Computed values

In2PSb (Amm2, orthorhombic), (110) slab, 9.1 Å slab / DFT (PBEsol) / surface energy γ 0.3 J m⁻²
YRh2Zn2 (P4/mbm, tetragonal) / rev-vdW-DF2 / electronic DOS in a window of about ±0.2 eV centered on the Fermi energy 0.327 states/eV per atom